Computed values

Crystal, Symmetry, measured, Functional, Remark, Result
hcp Mg, P6₃/mmc, -, DFT (PBEsol), "the same as without the splitting, since it has no polar mode", highest Γ-point phonon frequency including LO-TO splitting 253 cm⁻¹
scheelite-type BaWO4, I41/a, -, r²SCAN+D4, -, highest Γ-point phonon frequency including LO-TO splitting 940 cm⁻¹
AlTi₄N₃, P6₃/mmc, -, r2SCAN meta-GGA, "the same as without the splitting, since it is a metal in r²SCAN", highest Γ-point phonon frequency including LO-TO splitting 613 cm⁻¹
B1 NaF, -, zone-centre LO phonon 418 cm⁻¹ (cubic), RPBE, -, highest Γ-point phonon frequency including LO-TO splitting 371 cm⁻¹; longitudinal-optical (LO) phonon frequency at the Brillouin zone center 371 cm⁻¹